{"formula": "a-InGaZnO4 (cooling rate 270 K/ps)", "case": "Ga atom (bonded to 4 O; 2.58 Å from the defect) at interstitial H (charge +1; as a hydroxyl; nearest metals Ga at 2.4 Å, Zn at 2.6 Å, Ga at 2.6 Å, In at 2.7 Å and In at 2.7 Å)", "xc": "r²SCAN", "remark": "not checked against measurements; a learned potential made the glass; without the cell's charged background, about 0.2 eV higher per unit of positive charge; with the core hole its sign may differ", "Ga 1s binding energy shift in the initial-state approximation, relative to the Ga mean in the pristine film [eV]": 0.35, "initial-state gallium 1s core-electron binding energy minus that of the same atom without the defect [eV]": 0.05}